HSE06 hybrid DFT predicts that a Si dangling bond (backed by two Si and one O) near the interface of SiO2 on Si0.75Ge0.25(001) strained to Si (0.7 Å into the Si0.75Ge0.25 from interface 2, total charge +1, reaction: among the atoms of Si-H + H on an anion, a step that breaks O-H and forms H-H) (remark: one path at one site in one model; the H2 is bound to the site; this method missed its lab check) has an E_initial w.r.t. isolated dangling bond (q = 0) + H2(g) + hole at the Si0.75Ge0.25 VB edge of -0.01 eV and an E_final − [E(isolated DB⁰) + E(H2, gas) + E(h⁺ at Si0.75Ge0.25 VBM)] of 0.14 eV.